With DFT (PBE), we obtain for the Zn_Al defect (site 1 of 5) in Al10MoW in P312 (3.33% Zn doping) an electronic DOS in a window of about ±0.4 eV centered on the Fermi energy of 0.209 states/eV per atom.
With PET-OMat-S (machine-learned potential), we obtain for NiZr6Te2 in P-62m an average volume per atom of 21.4 Å³ per atom.
Calculations on the Ag_Na defect in natrotantite (Ta4Na2O11) (sublattice concentration 1/4) with DFT (PBEsol) yield an energy of substitution of 3.53 eV.
Calculations on the W_Ti^{×} defect (next to 3 Ti, 12 W and 1 Zr) in W8Ti2ZrHf in P3m1 (36-atom host supercell, chemical potentials taken from the elemental phases) with SevenNet-0 (machine-learned potential) yield a defect formation enthalpy ΔHf of 0.96 eV.